First-principles data

SnGaCuS₄ in #82, temperature: 300 / DFT-PBEsol / c-axis lattice thermal conductivity at 300 K (BTE, PBEsol): 11.16 W m⁻¹ K⁻¹
PdHf₂ in #139 / DFT-r2SCAN / magnetic moment: 0.00 μB per atom
hcp ruthenium in #194, (101̄2) facet / DFT-r2SCAN / work function Φ: 4.59 eV; vs experiment: Ru (P63/mmc): work function 4.6 eV (polycrystal)
spiroffite (Mn₂Te₃O₈) / DFT-r2SCAN / rigidity modulus: 25 GPa / elastic modulus (E): 62 GPa
NbHfO₄ in #109 / DFT-r2SCAN / B0: 231 GPa
Ir₃VHf₂ in #166 / DFT-r2SCAN / ρ: 16.71 g/cc / energy relative to the most stable decomposition products: 37 meV per atom / E_coh: 7.33 eV per atom / DOS at the Fermi level: 0.78 per eV per atom
Hf₂CN in #166 / optB86b-vdW / formation enthalpy: -1.54 eV per atom
MnAsO₄·H₂O in #15 / r²SCAN+U / rigidity modulus: 34 GPa / elastic modulus (E): 87 GPa
cadmium germanium phosphide chalcopyrite / phonons at Γ and the response to a field (r²SCAN) / total (electronic + ionic) dielectric constant passed to AMSET: 13.2 / effective polar optical phonon energy: 38 meV
tetragonal PbTiO3 in P4mm / r²SCAN+U / relative weight of four-phonon processes in the scattering of heat-conducting phonons at 300 K (r2SCAN+U Boltzmann transport): 15.3 %
TiCu₄Te₄ in #215 / DFT-r2SCAN / theoretical VBM–CBM gap: 1.17 eV
NdZrH4 in P4/mmm / DFT-r2SCAN / ρ: 5.94 g/cc / energy relative to the most stable decomposition products: 29 meV per atom / DOS at the Fermi level: 0.18 per eV per atom
PtScSi in #62, (1 0 1) facet / DFT-r2SCAN / surface energy: 1.52 J/m2
CaTlCsO₃ in #15 / DD-r²SCANH with spin-orbit coupling / DD-r²SCANH Eg(min. direct) − Eg(fundamental): 0.00 eV
C₃O₆N₈ in #18 / r²SCAN+rVV10 / rigidity modulus: 7 GPa / elastic modulus (E): 19 GPa
UMg₂SrN₄ in #139 / DFT-r2SCAN / ρ: 6.56 g/cc / E_coh: 4.87 eV per atom